Crystal & Space group & System & Functional & Migration barrier [eV] \\
\hline
molybdenum nitride Mo$_2$N & No. 141 & nitrogen vacancy migration, path: the easiest & r2SCAN on a learned potential's paths & 1.89 \\